{"compound": "(0 1 1)-oriented LaGeH surface", "space_group": "Pnma", "method": "r2SCAN", "E_vac − EF [eV]": 3.97}
{"compound": "Cd2GeS4", "space_group": "I-4", "method": "r2SCAN+rVV10", "elastic shear modulus [GPa]": 19, "modulus of elasticity in tension [GPa]": 50}